DFT results

[vdW-DF-cx] Sc2Ge2S5 (space group P-3m1), sheet, 2 layers: calculated direct gap E_g,dir = 1.009 eV
[PBEsol] GaIn2P3 (space group I-4m2, tetragonal), (100)-oriented surface, 4.0 Å thick film: nearest-neighbor distance averaged over all atoms = 2.397 Å, film thickness t from the outermost nuclear positions = 2.646 Å, shortest interatomic contact = 2.288 Å
[HSE06@PBE] MgSiN2 (magnesium silicon nitride) (space group R3m, rhombohedral): calculated largest gap near E_F = 2.850 eV, calculated energy separation between the highest filled and lowest empty states = 2.850 eV [measured: MgSiN2 (Pna21): band gap 5.6 eV (X-ray emission and absorption)]
[optB86b-vdW] FeS (ferrous sulfide) (space group Pnma, orthorhombic): near-Fermi-level density of states (DOS, window half-width ≈ 0.2 eV) = 0.724 states/eV per atom
[HSE06] CdZn4Te5 (space group I-4m2), (100) surface, 8.9 Å film: calculated band gap E_g = 2.40 eV
[HSE06@PBE] Ga2Se3 (space group P6122), (0001) surface, 12.8 Å film: calculated direct gap E_g,dir = 1.967 eV [measured: bulk Ga2Se3 (α, sphalerite, F-43m): smallest direct gap 2.1 eV]
[PBE] NbTaC2 (space group P-6m2, hexagonal), (11-20)-oriented surface, 5.6 Å thick film (remark: doubtful): near-Fermi-level density of states (DOS, window half-width ≈ 0.2 eV) = 0.267 states/eV per atom
[vdW-DF-cx] B1 sodium fluoride: average electron effective mass = 0.56 m₀
[LDA] CeLaTe6 (space group Amm2), sheet, 2 layers (remark: doubtful): workfunction = 5.07 eV
[PBE] HfZr2SiO8 (space group Cmmm, orthorhombic), Nb(Hf), 1 in every 4 substituted (remark: doubtful): max. atomic spin moment m_s = 0.397 μ_B
[PBEsol] AlGa10SbP12 (space group P1, triclinic): E_form = -0.31 eV/atom
[optB88-vdW] Co2SrAs2 (space group I4/mmm, tetragonal), (101)-oriented surface, 3.7 Å thick film: workfunction = 4.29 eV
[PBEsol] alpha-iron, (111)-oriented surface, 6.5 Å thick film (remark: doubtful: it includes the strain energy of another functional's geometry): γ_surf = 3.14 J/m2 [measured: Fe (Im-3m): mean surface energy 1.95 J/m²]
[r²SCAN] InAlN2 (space group R3m, rhombohedral) (remark: doubtful): average high-frequency dielectric constant = 5.747, long-wavelength index of refraction (isotropic average) = 2.397
[PBEsol] NbTaLi2O6 (space group R3, rhombohedral), V(Li)^0 (site 2 of 2), 40-atom host supercell, chemical potentials taken from the elemental phases: defect formation enthalpy ΔH_f = 5.16 eV
[r²SCAN] TaS2 (tantalum(IV) sulfide), V(Ta)^0 in a sheet, supercell size: 36 atoms: geometric thickness (center to center of the outermost atoms) = 3.017 Å, mean outward relaxation of the nearest neighbours around the defect = 0.032 Å, maximum host-atom displacement = 0.137 Å